Relaxed structures from a DFT study of Si on Ga's site at the Ga core of the Frank partial of vacancy type in GaAs (F-43m)

They can include metastable forms and reference structures, such as a clean host or a free molecule. Learned potentials proposed many of the starting structures, and made any amorphous part.

The defect in the dipole's cell (As308Ga307Si, charge +1), relaxed in r2SCAN:
616
Lattice="21.3215 -21.2769 -1.8854 20.0624 21.2769 1.9412 0 0 16.0337" pbc="T T T"
As 23.969 -11.876 0.049
Ga 26.288 -11.044 0.028
As 26.291 -8.585 0.033
Ga 28.538 -7.62 0.007
As 33.068 -7.455 0.032
Ga 7.865 -6.639 0.043
As 28.512 -5.208 0.022
Ga 24.01 -4.549 0.04
As 7.916 -4.171 0.031
Ga 30.557 -3.891 0.034
As 35.276 -3.733 0.05
Ga 10.279 -3.617 -0.032
Ga 3.352 -2.957 0.029
As 24.103 -2.114 0.037
Ga 29.548 -1.706 0.02
Ga 26.36 -1.229 0.013
As 3.493 -0.472 0.041
As 19.105 -18.343 0.089
Ga 21.494 -17.58 0.092
As 21.583 -15.117 0.072
Ga 23.94 -14.339 0.059
Ga 16.948 -14.099 0.077
As 17.001 -11.635 0.07
Ga 19.348 -10.949 0.064
Ga 12.431 -10.403 0.077
As 19.38 -8.499 0.062
As 12.447 -7.949 0.089
Ga 21.702 -7.756 0.052
Ga 14.816 -7.39 0.059
Ga 35.272 -6.262 0.051
As 21.71 -5.31 0.052
As 14.85 -4.959 0.061
Ga 17.196 -4.328 0.066
Ga 37.635 -2.85 0.055
As 17.252 -1.909 0.089
Ga 19.565 -1.172 0.068
Ga 12.706 -0.597 0.094
As 37.694 -0.353 0.053
Ga 14.961 2.117 0.215
As 12.607 1.734 0.869
Ga 9.471 7.566 1.785
As 7.359 6.182 1.938
As 14.092 7.654 1.923
As 9.532 10.026 1.875
As 16.305 11.026 1.948
Ga 11.684 11.33 1.912
Ga 27.459 -14.293 2.034
As 27.473 -11.79 2.039
Ga 29.686 -10.628 2.014
As 29.761 -8.163 2.03
Ga 25.152 -7.77 2.04
Ga 31.891 -6.792 2.04
As 25.153 -5.317 2.041
Ga 27.41 -4.393 2.027
As 31.889 -4.275 2.039
As 4.504 -3.836 2.031
Ga 6.894 -3.167 2.033
Ga 34.049 -2.938 2.047
As 27.727 -1.956 2.025
Ga 23 -1.25 2.044
As 7.171 -0.653 2.022
Ga 4.81 0.316 2.02
Ga 31.848 1.024 2.012
Ga 25.322 1.969 2.01
As 4.968 2.817 2.009
As 32.156 3.491 2.017
Ga 7.376 3.604 2.017
Ga 34.55 4.037 2.022
As 25.295 4.368 2.024
As 18.537 4.524 2.042
Ga 27.638 4.908 2
Ga 20.821 5.308 2.023
As 34.651 6.52 2.011
As 27.733 7.343 2.015
As 20.843 7.745 1.991
Ga 30.105 7.866 2.003
Ga 23.154 8.485 1.994
Ga 16.335 8.584 1.961
As 30.124 10.321 1.999
As 23.186 10.926 1.981
Ga 25.526 11.605 1.987
Ga 18.61 11.867 1.963
As 25.563 14.051 1.977
As 18.635 14.323 1.954
Ga 20.975 15.105 1.965
As 21.042 17.564 1.957
As 22.679 -18.408 2.101
Ga 17.943 -17.488 2.092
As 25.117 -15.149 2.066
As 18.064 -15.01 2.08
Ga 20.426 -14.276 2.077
As 20.48 -11.813 2.067
As 13.542 -11.343 2.07
Ga 22.817 -11.046 2.056
Ga 15.897 -10.719 2.073
As 22.843 -8.587 2.053
As 15.922 -8.269 2.074
As 8.96 -7.566 2.054
Ga 18.27 -7.624 2.067
Ga 11.31 -6.962 2.063
As 18.298 -5.186 2.071
As 11.326 -4.479 2.069
Ga 20.612 -4.454 2.059
Ga 13.735 -4.114 2.066
As 20.695 -2.016 2.062
As 13.71 -1.72 2.075
Ga 16.087 -1.076 2.08
As 34.032 -0.3 2.053
Ga 38.945 0.455 2.05
As 23.018 1.178 2.055
As 16.262 1.315 2.091
Ga 18.526 2.095 2.06
Ga 13.994 5.26 2.126
As 11.57 4.744 2.537
As 12.749 1.498 3.385
As 10.848 6.882 3.661
Ga 12.896 8.277 3.905
As 12.89 10.711 3.922
As 15.147 14.249 3.942
As 17.5 17.599 3.947
As 19.963 20.876 3.948
Ga 26.277 -11.041 4.044
As 26.286 -8.579 4.046
As 12.45 -7.937 4.044
Ga 28.52 -7.583 4.026
As 33.075 -7.471 4.041
As 28.51 -5.178 4.036
Ga 24.024 -4.54 4.048
Ga 30.567 -3.868 4.042
As 35.278 -3.735 4.047
Ga 3.353 -2.961 4.028
Ga 29.497 -1.703 4.03
As 3.498 -0.477 4
Ga 1.159 0.396 3.995
Ga 35.353 0.521 4.033
Ga 21.863 2.024 4.045
Ga 15.045 2.111 4.027
As 8.555 2.611 4.045
As 35.62 3.05 4.03
Ga 3.749 3.65 3.995
As 21.91 4.456 4.036
Ga 31.15 4.472 4.048
Ga 24.208 5.204 4.042
Ga 17.43 5.348 4.044
As 31.198 6.928 4.018
Ga 33.571 7.474 4.019
As 24.268 7.629 4
As 17.437 7.781 3.986
Ga 26.607 8.278 3.984
Ga 19.731 8.589 3.997
As 26.643 10.71 3.985
As 19.747 11.036 3.974
Ga 29.016 11.253 3.999
Ga 15.129 11.771 3.951
Ga 22.072 11.799 3.982
As 22.119 14.255 3.971
Ga 24.473 14.968 3.982
Ga 17.465 15.129 3.955
Ga 19.87 18.399 3.957
As 19.107 -18.343 4.101
Ga 21.496 -17.583 4.106
As 21.581 -15.12 4.084
Ga 23.938 -14.343 4.074
Ga 16.949 -14.102 4.081
As 23.963 -11.877 4.063
As 17.003 -11.638 4.074
Ga 19.351 -10.947 4.072
Ga 12.438 -10.39 4.059
As 19.385 -8.497 4.069
Ga 21.708 -7.752 4.059
Ga 14.815 -7.37 4.084
Ga 7.858 -6.635 4.058
Ga 35.274 -6.266 4.056
As 21.721 -5.303 4.061
As 14.841 -4.933 4.093
Ga 17.191 -4.325 4.076
As 7.901 -4.163 4.062
Ga 37.637 -2.851 4.062
As 24.117 -2.096 4.054
As 17.25 -1.906 4.066
Ga 19.562 -1.166 4.055
Ga 26.393 -1.247 4.052
Ga 12.71 -0.787 4.134
As 37.7 -0.353 4.052
Ga 8.246 0.11 4.147
As 30.454 0.538 4.055
As 26.437 1.164 4.068
As 19.568 1.264 4.089
As 28.74 4.086 4.068
As 15.17 4.504 4.087
Ga 10.269 -3.642 4.176
Ga 11.03 3.09 4.251
As 10.354 -1.223 4.815
Si 28.591 1.851 4.78
Ga 9.558 7.323 5.786
As 9.598 9.873 5.832
As 7.347 6.144 5.9
As 13.992 7.523 5.938
Ga 11.684 11.306 5.925
Ga 27.493 -14.315 6.047
As 27.488 -11.807 6.036
Ga 29.715 -10.673 5.956
As 29.774 -8.192 6.004
Ga 31.89 -6.791 6.037
Ga 27.411 -4.399 6.047
As 31.891 -4.272 6.046
As 4.468 -3.851 6.041
As 34.107 -0.334 6.036
Ga 4.664 0.337 6.03
Ga 31.931 0.898 6.045
As 22.95 1.167 6.042
As 4.952 2.819 5.999
As 32.17 3.422 6.04
Ga 7.376 3.597 6.017
Ga 34.548 4.03 6.036
As 25.328 4.356 6.032
Ga 27.649 5.069 6.047
Ga 20.803 5.297 6.042
As 34.651 6.514 6.026
As 27.714 7.46 6.005
As 20.855 7.737 5.998
Ga 30.109 7.89 6.019
Ga 16.247 8.516 5.98
Ga 23.163 8.487 6.003
As 30.133 10.339 6.006
As 23.187 10.926 5.989
As 16.281 10.979 5.961
Ga 25.531 11.586 5.995
Ga 18.589 11.844 5.974
As 25.562 14.038 5.989
As 18.625 14.307 5.963
Ga 20.968 15.096 5.971
As 21.041 17.559 5.962
As 22.69 -18.407 6.114
Ga 17.941 -17.487 6.102
As 25.136 -15.15 6.075
As 18.06 -15.008 6.089
Ga 20.422 -14.276 6.085
As 20.478 -11.813 6.077
As 13.539 -11.312 6.077
Ga 22.812 -11.044 6.066
Ga 15.901 -10.726 6.079
As 22.84 -8.585 6.064
As 15.927 -8.283 6.076
Ga 25.149 -7.768 6.051
As 8.974 -7.572 6.06
Ga 18.271 -7.626 6.074
Ga 11.359 -7.091 6.076
As 25.152 -5.315 6.054
As 18.295 -5.192 6.076
As 11.412 -4.664 6.083
Ga 20.607 -4.46 6.065
Ga 13.748 -4.011 6.1
Ga 6.836 -3.168 6.064
Ga 34.067 -2.958 6.053
As 20.665 -2.025 6.066
As 27.743 -1.967 6.056
As 13.859 -1.567 6.141
Ga 22.974 -1.261 6.057
Ga 16.208 -1.033 6.087
As 6.923 -0.638 6.083
Ga 38.954 0.453 6.058
As 16.062 1.369 6.133
Ga 25.216 1.936 6.061
Ga 18.393 2.111 6.078
As 18.507 4.537 6.069
Ga 13.898 5.075 6.073
As 12.109 3.432 6.385
As 10.384 -1.188 7.341
Ga 28.607 1.84 7.278
As 10.704 6.861 7.843
Ga 12.829 8.199 7.936
As 12.874 10.661 7.935
Ga 26.288 -11.044 8.045
As 26.292 -8.585 8.049
Ga 28.54 -7.623 8.025
As 33.069 -7.457 8.048
As 28.517 -5.212 8.041
As 7.916 -4.17 8.048
Ga 10.28 -3.617 7.984
Ga 3.353 -2.958 8.047
Ga 26.361 -1.237 8.046
Ga 8.333 0.206 7.963
Ga 1.157 0.397 8.034
As 30.516 0.499 8.019
As 26.403 1.147 8.024
As 8.586 2.82 8.045
As 35.62 3.047 8.04
Ga 3.769 3.65 8.004
As 28.745 4.13 8.004
As 21.918 4.452 8.04
Ga 31.136 4.497 8.022
Ga 24.213 5.204 8.024
As 31.214 6.949 8.02
Ga 33.577 7.502 8.025
As 24.267 7.629 8.013
As 17.446 7.78 7.981
Ga 26.608 8.272 8.033
Ga 19.738 8.586 7.992
As 26.64 10.704 8.01
As 19.747 11.033 7.98
Ga 29.011 11.251 8.01
Ga 15.109 11.756 7.956
Ga 22.071 11.795 7.99
As 15.141 14.243 7.951
As 22.11 14.248 7.98
Ga 24.459 14.957 7.987
Ga 17.462 15.127 7.963
As 17.502 17.599 7.954
Ga 19.876 18.402 7.964
As 19.988 20.879 7.955
As 19.105 -18.342 8.107
Ga 21.494 -17.58 8.11
As 21.582 -15.117 8.088
Ga 23.94 -14.339 8.076
Ga 16.95 -14.098 8.093
As 23.969 -11.876 8.066
As 17.003 -11.634 8.087
Ga 19.349 -10.948 8.081
Ga 12.432 -10.399 8.094
As 19.381 -8.498 8.079
As 12.448 -7.946 8.106
Ga 21.703 -7.756 8.069
Ga 14.817 -7.388 8.075
Ga 7.865 -6.639 8.059
Ga 35.272 -6.263 8.067
As 21.71 -5.309 8.069
As 14.851 -4.957 8.077
Ga 24.01 -4.549 8.059
Ga 17.196 -4.327 8.083
Ga 30.562 -3.891 8.053
As 35.278 -3.734 8.065
Ga 37.637 -2.851 8.07
As 24.1 -2.112 8.057
As 17.251 -1.909 8.105
Ga 29.54 -1.711 8.061
Ga 19.564 -1.172 8.085
Ga 12.706 -0.597 8.111
As 3.493 -0.473 8.058
As 37.698 -0.354 8.061
Ga 35.348 0.518 8.057
As 19.576 1.259 8.05
Ga 21.871 2.019 8.055
As 15.112 4.52 8.117
Ga 17.385 5.351 8.079
Ga 14.961 2.117 8.232
Ga 10.73 4.355 8.161
As 12.607 1.733 8.887
Ga 9.471 7.566 9.802
As 14.092 7.653 9.94
As 9.532 10.026 9.892
Ga 11.684 11.33 9.928
Ga 29.686 -10.629 10.032
As 29.761 -8.165 10.049
Ga 27.41 -4.393 10.041
As 4.505 -3.837 10.049
As 27.73 -1.959 10.043
As 7.171 -0.654 10.04
As 34.05 -0.302 10.049
Ga 4.81 0.316 10.037
Ga 31.867 1.011 10.04
As 4.968 2.817 10.027
As 32.157 3.487 10.038
Ga 7.376 3.604 10.034
Ga 34.546 4.038 10.04
As 25.299 4.365 10.038
Ga 27.641 4.927 10.04
Ga 20.821 5.307 10.044
As 7.359 6.181 9.955
As 34.653 6.523 10.03
As 27.729 7.358 10.017
As 20.844 7.745 10.009
Ga 30.105 7.872 10.027
Ga 23.155 8.486 10.015
Ga 16.336 8.584 9.979
As 30.126 10.326 10.016
As 23.186 10.927 9.999
As 16.306 11.026 9.966
Ga 25.527 11.604 10.004
Ga 18.611 11.867 9.981
As 25.563 14.051 9.993
As 18.635 14.322 9.971
Ga 20.975 15.105 9.982
As 21.043 17.564 9.975
As 22.678 -18.408 10.119
Ga 17.938 -17.488 10.109
As 25.117 -15.15 10.083
As 18.063 -15.01 10.097
Ga 20.425 -14.277 10.094
Ga 27.458 -14.294 10.051
As 20.48 -11.814 10.084
As 27.473 -11.791 10.056
As 13.549 -11.332 10.087
Ga 22.816 -11.047 10.073
Ga 15.902 -10.713 10.09
As 22.842 -8.588 10.07
As 15.925 -8.264 10.091
Ga 25.151 -7.772 10.056
As 8.96 -7.565 10.071
Ga 18.272 -7.622 10.084
Ga 11.31 -6.961 10.08
Ga 31.892 -6.793 10.057
As 25.152 -5.319 10.058
As 18.297 -5.185 10.087
As 11.326 -4.479 10.086
Ga 20.611 -4.455 10.076
As 31.891 -4.278 10.058
Ga 13.736 -4.114 10.083
Ga 6.894 -3.167 10.05
Ga 34.052 -2.937 10.062
As 20.692 -2.018 10.078
As 13.711 -1.72 10.091
Ga 22.996 -1.25 10.067
Ga 16.087 -1.076 10.097
Ga 38.944 0.456 10.065
As 23 1.177 10.056
As 16.263 1.316 10.108
Ga 25.303 1.962 10.052
Ga 18.528 2.095 10.077
As 18.537 4.524 10.06
Ga 13.994 5.26 10.144
As 11.57 4.745 10.554
As 12.751 1.498 11.404
As 10.848 6.883 11.678
Ga 12.895 8.278 11.921
As 12.89 10.711 11.939
Ga 28.514 -7.587 12.044
Ga 3.352 -2.961 12.045
Ga 29.549 -1.7 12.035
As 3.496 -0.477 12.017
Ga 1.156 0.396 12.012
As 30.535 0.5 12.049
Ga 35.353 0.52 12.048
Ga 15.048 2.111 12.045
As 35.615 3.051 12.047
Ga 3.749 3.65 12.012
As 31.213 6.944 12.034
Ga 33.578 7.487 12.036
As 24.272 7.625 12.017
As 17.438 7.78 12.003
Ga 26.611 8.276 12.002
Ga 19.733 8.588 12.015
As 26.644 10.709 12.001
As 19.747 11.035 11.992
Ga 29.016 11.255 12.016
Ga 15.129 11.771 11.968
Ga 22.073 11.799 12
As 15.146 14.25 11.959
As 22.119 14.254 11.989
Ga 24.474 14.966 12
Ga 17.464 15.13 11.972
As 17.5 17.599 11.964
Ga 19.869 18.399 11.973
As 19.962 20.876 11.963
As 19.103 -18.343 12.118
Ga 21.493 -17.584 12.123
As 21.58 -15.121 12.101
Ga 23.937 -14.344 12.091
Ga 16.947 -14.104 12.098
As 23.961 -11.879 12.08
As 17.002 -11.64 12.091
Ga 26.275 -11.044 12.061
Ga 19.349 -10.95 12.089
Ga 12.439 -10.387 12.076
As 26.283 -8.583 12.063
As 19.382 -8.5 12.086
As 12.45 -7.935 12.061
Ga 21.704 -7.758 12.076
As 33.075 -7.471 12.059
Ga 14.815 -7.369 12.101
Ga 7.858 -6.636 12.076
Ga 35.273 -6.265 12.073
As 21.713 -5.312 12.077
As 28.498 -5.187 12.054
As 14.841 -4.932 12.11
Ga 24.013 -4.55 12.065
Ga 17.192 -4.324 12.093
As 7.901 -4.164 12.08
Ga 30.554 -3.887 12.058
As 35.278 -3.735 12.064
Ga 37.636 -2.85 12.078
As 24.108 -2.115 12.069
As 17.25 -1.906 12.083
Ga 19.562 -1.167 12.072
Ga 26.369 -1.232 12.061
As 37.7 -0.353 12.066
As 26.403 1.149 12.059
As 19.569 1.264 12.105
Ga 21.866 2.02 12.063
As 8.556 2.611 12.062
As 28.738 4.119 12.057
As 15.171 4.504 12.104
As 21.915 4.453 12.052
Ga 31.124 4.49 12.055
Ga 24.217 5.198 12.06
Ga 17.431 5.347 12.063
Ga 10.27 -3.642 12.193
Ga 12.711 -0.787 12.151
Ga 8.246 0.11 12.164
Ga 11.03 3.09 12.267
As 10.354 -1.223 12.832
Ga 28.616 1.828 12.805
Ga 9.557 7.323 13.803
As 9.598 9.873 13.849
As 7.347 6.144 13.917
Ga 11.684 11.307 13.942
Ga 29.715 -10.672 13.974
As 29.773 -8.191 14.021
Ga 4.663 0.337 14.046
Ga 31.942 0.878 14.047
Ga 25.221 1.916 14.049
As 4.951 2.819 14.016
As 32.154 3.417 14.044
Ga 7.376 3.597 14.034
Ga 34.528 4.028 14.049
As 25.342 4.343 14.043
Ga 27.668 5.066 14.036
As 34.651 6.514 14.041
As 13.992 7.524 13.955
As 27.713 7.46 14.028
As 20.858 7.735 14.015
Ga 30.107 7.892 14.029
Ga 16.247 8.516 13.996
Ga 23.167 8.484 14.019
As 30.134 10.341 14.023
As 23.189 10.923 14.006
As 16.281 10.98 13.978
Ga 25.534 11.58 14.015
Ga 18.589 11.845 13.991
As 25.563 14.034 14.008
As 18.625 14.308 13.98
Ga 20.967 15.097 13.989
As 21.04 17.559 13.979
As 22.69 -18.407 14.13
Ga 17.936 -17.488 14.118
As 25.135 -15.15 14.092
As 18.058 -15.009 14.106
Ga 20.42 -14.277 14.103
Ga 27.493 -14.314 14.064
As 20.477 -11.813 14.094
As 27.488 -11.807 14.053
As 13.538 -11.312 14.093
Ga 22.812 -11.045 14.084
Ga 15.9 -10.727 14.095
As 22.84 -8.586 14.081
As 15.926 -8.284 14.093
Ga 25.148 -7.767 14.068
As 8.974 -7.574 14.078
Ga 18.27 -7.628 14.091
Ga 11.359 -7.091 14.094
Ga 31.89 -6.788 14.054
As 25.152 -5.315 14.07
As 18.293 -5.193 14.093
As 11.412 -4.664 14.1
Ga 20.605 -4.461 14.082
Ga 27.408 -4.383 14.063
As 31.889 -4.271 14.062
Ga 13.748 -4.011 14.117
As 4.468 -3.851 14.058
Ga 6.836 -3.168 14.08
Ga 34.069 -2.953 14.069
As 20.664 -2.027 14.083
As 27.748 -1.953 14.062
Ga 22.973 -1.261 14.069
Ga 16.209 -1.033 14.105
As 6.923 -0.638 14.1
As 34.123 -0.336 14.062
Ga 38.947 0.454 14.076
As 22.948 1.166 14.066
Ga 18.4 2.109 14.098
As 18.51 4.535 14.087
Ga 13.898 5.075 14.09
Ga 20.807 5.294 14.058
As 13.859 -1.567 14.159
As 16.067 1.369 14.151
As 12.109 3.433 14.402
Ga 28.619 1.827 15.275
As 10.384 -1.188 15.358
As 10.704 6.861 15.86
Ga 8.333 0.206 15.98
As 30.53 0.496 16.04
As 26.409 1.151 16.039
Ga 3.769 3.65 16.021
As 28.74 4.118 16.019
Ga 31.125 4.494 16.027
Ga 24.221 5.197 16.024
As 31.213 6.946 16.031
Ga 33.575 7.501 16.038
As 24.27 7.623 16.03
As 17.446 7.78 15.997
Ga 12.829 8.2 15.952
Ga 19.738 8.586 16.007
As 12.873 10.662 15.952
As 26.641 10.698 16.033
As 19.747 11.032 15.996
Ga 29.011 11.249 16.026
Ga 15.108 11.757 15.973
Ga 22.071 11.794 16.006
As 15.139 14.245 15.968
As 22.11 14.248 15.996
Ga 24.46 14.957 16.003
Ga 17.46 15.129 15.98
As 17.5 17.601 15.972
Ga 19.875 18.402 15.981
As 19.984 20.88 15.973
Ga 1.156 0.397 16.051
Ga 35.342 0.519 16.08
As 19.583 1.258 16.075
Ga 21.881 2.017 16.077
As 8.586 2.82 16.062
As 35.613 3.047 16.054
As 15.112 4.52 16.133
As 21.923 4.45 16.058
Ga 17.386 5.35 16.095
Ga 26.611 8.264 16.053
Ga 10.729 4.355 16.177
